{"formula": "orthorhombic Ge₂IrY", "sg": "Immm", "xc": "DFT (r2SCAN)", "mean atomic volume [Å³ per atom]": 19}
{"formula": "SrCu", "sg": "P63/mmc", "xc": "rev-vdW-DF2", "mean atomic volume [Å³ per atom]": 30}